According to PBEsol on HSE06 geometries, an O vacancy with added 2 F (charge 0; 0.4 Å into the amorphous SiO2 from the interface; nearest its centre are F at 1.0 Å, F at 1.4 Å and Si at 2.1 Å) in a stack of Si(001)–SiO2 interface model 2 (remark: atoms' shifts narrowly missed their lab check; one small model of the interface) has an initial-state contribution to the defect-induced Si 2p binding-energy shift ΔEB of an individual atom 4.6 Å from the defect center (algebraically higher of 2 distinct shifts at that distance) of 0.05 eV.

At the PBEsol on HSE06 geometries level, an N vacancy (charge 0; spin moment 1 μB; 1.0 Å into the amorphous Si4O5N2 from the interface; nearest its centre are O at 0.4 Å, Si at 1.7 Å and Si at 2.0 Å) in a stack of Si4O5N2-on-silicon system with (001) substrate orientation (remark: atoms' shifts narrowly missed their lab check; one small model of the interface; atoms move off their sites) shows an initial-state Si 2p XPS shift produced by the defect at a single atomic site 3.7 Å from its center of 0.03 eV, a defect-induced Si 2p XPS binding energy shift in the initial-state approximation for the one atom of the lower-valued of 2 types located 3.8 Å from the center of the defect of 0.00 eV, an initial-state contribution to the defect-induced Si 2p binding-energy shift ΔEB of an individual atom 3.8 Å from the defect center (algebraically higher of 2 distinct shifts at that distance) of 0.09 eV, an initial-state Si 2p XPS shift produced by the defect at a single atomic site 3.9 Å from its center of 0.14 eV and an initial-state O 1s XPS shift produced by the defect at a single atomic site 3.9 Å from its center of 0.12 eV.